DFT results

C1 Mo1 S1 Zr1 [P3m1], P3m1 ordering, 50% unlike pairs | DFT-PBE (remark: doubtful: it includes the strain energy of another functional's geometry) | ΔH_f: -0.80 eV per atom
Pt2 Se1 Te5 Zr1 [P3m1] | DFT-PBE (remark: doubtful: it includes the strain energy of another functional's geometry) | ΔH_f: -0.56 eV per atom
C1 Si1 Sn1 Zr1 [P3m1] | DFT (r2SCAN) | ΔH_f: 0.54 eV per atom
Zn4SSeTe2 [Amm2] | PET-MAD-S 1.6+D3(BJ) (machine-learned potential) | ΔH_f: -0.71 eV per atom